Calculated properties

DFT (LDA) gives a freestanding sheet of lead selenide (PbSe) [Cmcm] (1 layer thick) an ionization potential of 4.72 eV.